Computed values

[HSE06 on r2SCAN geometries] InGaZnO4 in the amorphous phase, Zn atom (bonded to 5 O; 3.19 Å from the defect) at an O vacancy (charge +2; the missing O was bonded to 1 In, 2 Ga and 1 Zn; nearest metals In at 2.3 Å, Zn at 2.3 Å, Ga at 2.4 Å, Ga at 2.7 Å and Ga at 2.9 Å) (remark: such values missed their lab check; a learned potential made the glass; includes a lasting rearrangement of the glass; the sign means little, as η is near 1): ⁶⁷Zn quadrupolar coupling constant C_Q = 21.8 MHz